formula, space group, theory, atomic volume [Å³ per atom]
B1 Hg1 O2, "P-1, no. 2", r2SCAN+rVV10, 14.6